Computed values

| formula | space group | system | functional | remark | substitution energy [eV] |
|---|---|---|---|---|---|
| orthorhombic GaAlPAs | Pmm2 | mercury on the aluminum site, substituted fraction x = 1/8 | LDA | doubtful: it includes the strain energy of another functional's geometry | 2.0 |
| cubic HfVF6 | Fm-3m | chromium on the vanadium site, substituted fraction x = 1/4 | r2SCAN | - | 1.5 |
| orthorhombic BaCa2MgSe4 | Cmcm | tellurium on the selenium site (next to 4 Ca), substituted fraction x = 1/16 | r2SCAN | - | 0.7 |
| Ti2AlC MAX phase | P63/mmc | Au substituting for Ti, 1 in 16 | HSE06 | - | 3.8 |
| tetragonal Sr2Zn4AlSn3 | P-4m2 | yttrium on the strontium site, substituted fraction x = 1/8 | PET-OMat-S (machine-learned potential) | - | 0.4 |
| rhombohedral Fe6CoPd | R-3m | ruthenium on the iron site (next to 1 Co, 10 Fe and 3 Pd), substituted fraction x = 1/24 | r2SCAN | - | 0.8 |
| tetragonal TiWCo3Al3 | P-4m2 | hafnium on the tungsten site, substituted fraction x = 1/4 | rVV10 | doubtful: it includes the strain energy of another functional's geometry | -1.1 |
| scheelite-type CaMoO4 | I41/a | Ti substituting for Mo, 1 in 8 | r2SCAN | doubtful: it includes the strain energy of another functional's geometry | 2.3 |
| monoclinic LaScTl2Se4 | P2/m | cadmium on the scandium site, substituted fraction x = 1/4 | HSE06 | - | 4.1 |
| tetragonal CaIrAl4Si2 | P4/mmm | indium on the silicon site, substituted fraction x = 1/8 | PET-OMat-S (machine-learned potential) | - | 0.9 |
| monoclinic Nb5Ru | C2/m | tantalum on the niobium site (site 1 of 3), substituted fraction x = 1/20 | PET-OMat-S (machine-learned potential) | - | -0.2 |
| In2SiO5 | P-1 | Pb substituting for In (site 4 of 4), 1 in 8 | r²SCAN+rVV10 | - | 2.9 |